Relaxed structures from a DFT study of Al on Ga's site in free-standing monolayer GaS

They can include metastable forms and reference structures, such as a clean host or a free molecule. Learned potentials proposed many of the starting structures, and made any amorphous part.

A slab (AlGa71S72, charge -1, net moment 1 μB), relaxed in HSE06:
144
Lattice="21.5908 0 0 -10.7954 18.6982 0 0 0 21" pbc="T T F"
S -0.012 2.072 8.178
S 3.605 2.081 8.185
S 7.196 2.077 8.202
S 10.795 2.076 8.196
S 14.394 2.076 8.193
S 17.992 2.079 8.197
S -1.798 5.196 8.199
S 1.799 5.185 8.191
S 5.396 5.193 8.203
S 8.995 5.193 8.197
S 12.595 5.193 8.194
S 16.194 5.194 8.193
S -3.595 8.313 8.191
S 0.004 8.308 8.195
S 3.598 8.306 8.198
S 7.195 8.311 8.194
S 10.794 8.312 8.193
S 14.397 8.313 8.192
S -5.394 11.429 8.191
S -1.797 11.428 8.199
S 1.801 11.426 8.195
S 5.4 11.427 8.2
S 8.995 11.428 8.191
S 12.595 11.429 8.192
S -7.195 14.544 8.198
S -3.598 14.548 8.194
S 0.001 14.545 8.196
S 3.601 14.544 8.193
S 7.201 14.548 8.192
S 10.796 14.544 8.196
S -9.009 17.655 8.176
S -5.404 17.664 8.191
S -1.802 17.661 8.198
S 1.801 17.661 8.202
S 5.403 17.661 8.193
S 9.007 17.667 8.167
Ga 9.003 15.618 9.244
Ga 7.23 18.687 9.244
Ga 3.539 0.019 9.272
Ga -1.784 3.108 9.254
Ga 1.787 3.056 9.272
Ga 5.388 3.11 9.266
Ga 8.993 3.112 9.263
Ga 12.595 3.113 9.26
Ga 16.198 3.111 9.258
Ga -3.592 6.234 9.258
Ga 0.014 6.221 9.261
Ga 3.583 6.219 9.264
Ga 7.191 6.233 9.263
Ga 10.795 6.233 9.259
Ga 14.396 6.234 9.257
Ga -1.791 9.345 9.26
Ga 1.8 9.346 9.26
Ga 5.393 9.345 9.262
Ga -5.392 9.353 9.256
Ga 8.993 9.353 9.258
Ga 12.596 9.352 9.257
Ga -7.193 12.472 9.257
Ga -3.598 12.475 9.259
Ga 0.004 12.468 9.261
Ga 3.598 12.468 9.261
Ga 7.201 12.478 9.259
Ga 10.793 12.473 9.257
Ga -8.997 15.602 9.252
Ga -5.4 15.599 9.26
Ga -1.801 15.585 9.261
Ga 1.802 15.58 9.262
Ga 5.404 15.586 9.256
Ga -3.617 18.692 9.264
Ga -0.006 18.696 9.263
Ga 3.61 18.696 9.26
Ga 0.046 0.029 9.35
Ga 3.535 0.036 11.708
Ga 14.409 -0.001 11.72
Ga 18.019 0.005 11.707
Ga 1.8 3.046 11.709
Ga 5.393 3.113 11.73
Ga 8.995 3.111 11.722
Ga 12.595 3.113 11.721
Ga 16.193 3.114 11.717
Ga 19.79 3.115 11.719
Ga -3.592 6.237 11.717
Ga 0.015 6.22 11.722
Ga 3.583 6.219 11.725
Ga 7.192 6.235 11.722
Ga 10.796 6.234 11.719
Ga 14.396 6.235 11.717
Ga -1.792 9.345 11.719
Ga 1.8 9.346 11.723
Ga 5.394 9.347 11.721
Ga -5.392 9.354 11.718
Ga 8.993 9.352 11.72
Ga 12.597 9.351 11.716
Ga -7.191 12.47 11.716
Ga -3.598 12.475 11.719
Ga 0.005 12.468 11.721
Ga 3.599 12.47 11.721
Ga 7.204 12.479 11.718
Ga 10.793 12.468 11.715
Ga -8.998 15.583 11.718
Ga -5.4 15.601 11.721
Ga -1.801 15.584 11.724
Ga 1.804 15.58 11.721
Ga 5.407 15.587 11.718
Ga 9.014 15.604 11.706
Ga -3.617 18.692 11.725
Ga -0.004 18.696 11.723
Al 0.06 0.034 11.831
S -0.021 2.096 12.832
S 3.612 2.085 12.818
S 7.202 2.076 12.788
S 10.798 2.077 12.789
S 14.394 2.078 12.788
S 17.986 2.079 12.783
S -1.801 5.199 12.782
S 1.798 5.182 12.793
S 5.399 5.199 12.788
S 8.997 5.195 12.785
S 12.596 5.194 12.784
S 16.194 5.196 12.783
S -3.596 8.313 12.786
S 0.003 8.307 12.787
S 3.598 8.308 12.787
S 7.198 8.313 12.788
S 10.796 8.313 12.783
S 14.397 8.313 12.782
S -5.395 11.428 12.786
S -1.798 11.428 12.781
S 1.802 11.428 12.787
S 5.403 11.431 12.781
S 8.997 11.428 12.786
S 12.597 11.428 12.781
S -7.194 14.54 12.781
S -3.599 14.547 12.787
S 0.003 14.545 12.788
S 3.606 14.547 12.787
S 10.794 14.539 12.781
S 7.21 14.556 12.78
S -8.991 17.632 12.833
S -5.409 17.665 12.791
S -1.801 17.66 12.789
S 1.806 17.661 12.782
S 5.415 17.664 12.781
S 9.017 17.672 12.8
